Simulation summary

Task: estimate the r2SCAN+rVV10 result for C3H6CrN2O6 (space group P21/m) (-0.75% biaxial strain in the (001) plane).
Answer: lattice parameter along the a axis 7.429 Å, b 6.301 Å, cell parameter along the c axis 8.157 Å, crystallographic density Dx 2.046 g cm⁻³, mean NN distance 1.194 Å and minimum distance from Cr to its nearest neighbors 1.561 Å

Task: estimate the PBEsol result for GdHO (space group R-3m, #166).
Answer: lattice parameter along the a axis 3.796 Å, cell parameter along the c axis 18.68 Å, crystallographic density Dx 7.448 g cm⁻³, mean NN distance 2.285 Å, minimum distance from O to its nearest neighbors 2.261 Å and longest O–neighbour distance in the first coordination sphere 2.335 Å